Calculated properties

| compound | symmetry | theory | remark | result |
|---|---|---|---|---|
| chalcopyrite beryllium silicon nitride | - | DFT (r2SCAN) | - | net magnetization 0.00 μ_B/atom |
| TiCF7 | I4/mmm | r2SCAN+U+rVV10 | the magnetic order is undecided | net magnetization 0.11 μ_B/atom |
| Sc₂NbO₅ | C2/m | DFT (r2SCAN) | - | cell volume per atom 12.4 Å³ per atom |
| Hf₃V₆MnAl₂ | P3m1 | DFT (r2SCAN) | - | G 45 GPa; Young's modulus of elasticity 117 GPa |